First-principles data

Rb7NaZn2O6 (No. 2)
functional: r²SCAN shifted to the HSE06 gap
onset of direct absorption at 1 per μm: 3.12 eV
computed onset above band gap: 0.06 eV
onset of direct absorption at 10 per μm: 4.53 eV
direct absorption at 589 nm: 0.00 per μm
efficiency of an ideal solar cell 0.5 μm thick by direct absorption: 3.2 %

SrAg2MnBr8 (P2/m)
functional: r²SCAN+U+rVV10
magnetisation: 0.10 T
spin polarisation at Fermi level: 91 %

Sc2Pt4GaSi (Amm2)
functional: DFT-r2SCAN
field gradient Vzz (Ga): -4.53 ×10²¹ V/m²
field gradient's asymmetry (Ga): 0.79
quadrupole coupling size (Ga): 18.7 MHz
highest NQR line (Ga): 10.3 MHz
field gradient Vzz (Si): 1.59 ×10²¹ V/m²
field gradient's asymmetry (Si): 0.77

Hf2Rh3Ga (No. 164)
functional: DFT-r2SCAN
states at Fermi level with spin-orbit coupling: 0.80 per eV per atom

Mg2Rh5P3 (Cmc21)
functional: DFT-r2SCAN
electrons per atom (filled shells, Rh 4d): 8.3
band centre from the Fermi level (filled shells, Rh 4d): -3.11 eV
electrons per atom (filled shells, P 3p): 3.6
band centre from the Fermi level (filled shells, P 3p): -5.49 eV

Sc5Ag3 (P4/mmm)
functional: DFT-r2SCAN
computed band gap: 0.00 eV

LaMgRuIn3 (Pmma)
functional: DFT-r2SCAN
unscreened plasma energy of free electrons: 3.86 eV
least unscreened plasma energy over polarisations: 3.23 eV
lowest plasmon: 12.96 eV
sunlight absorbed by an opaque piece: 45 %
daylight through a 10 nm film: 20 %
width of hyperbolic range: 0.00 eV

Cu2Sb-type manganese aluminum germanide (No. 129)
functional: DFT-r2SCAN
plasma frequency: 3.58 eV
rms Fermi velocity: 4.85 ×10⁵ m/s
resistivity times mean free path: 20.0 ×10⁻¹⁶ Ω m²
lowest plasma frequency: 3.54 eV
highest plasma frequency: 3.65 eV
resistivity times mean free path along best axis: 18.8 ×10⁻¹⁶ Ω m²

Y6IrCl10 (P-1)
functional: r²SCAN+rVV10
net magnetic moment: 0.06 μB/atom

AgSeO3 (No. 11)
functional: r²SCAN+rVV10
mean Bader charge (Ag): 0.91 e
mean Bader charge (Se): 2.20 e
mean Bader charge (O): -1.03 e

CsCdRhBr6 (No. 149)
functional: r²SCAN+rVV10
hole mass (in the ab plane): 7.7 m_e
hole mass (along c): 14 m_e

Ca2NiRh3Ga4 (No. 115)
functional: DFT-r2SCAN
volume: 17.6 Å³/atom